{"compound": "cubic ZnSe", "system": "substitutional lead impurity at the zinc site (Pb(Zn))", "method": "G₀W₀@r2SCAN + r2SCAN relaxation energies", "remark": "spin-orbit coupling matters here, and is left out; the host's gap may be too narrow; not converged with the cell's size; not checked against measurements", "E(+1/+2) - E_VBM [eV]": 0.55, "E(0/+1) - E_VBM [eV]": 1.12}
{"compound": "amorphous indium-gallium oxide (2:1 In:Ga)", "system": "O atom (bonded to 2 In and 1 Ga; 3.21 Å from the defect) at an O vacancy holding one H (charge -1; as H on metal; the missing O was bonded to 1 In and 2 Ga; nearest metals Ga at 1.7 Å, Ga at 1.9 Å, In at 1.9 Å, In at 3.2 Å and In at 3.3 Å)", "method": "HSE06 on r2SCAN geometries", "remark": "such values missed their lab check; a learned potential made the glass; it may ionize in a larger cell; metals trap two of the electrons, and in HSE06 such forms are almost never as stable as charge +1", "nuclear quadrupole coupling constant C_Q of ¹⁷O [MHz]": 5.21}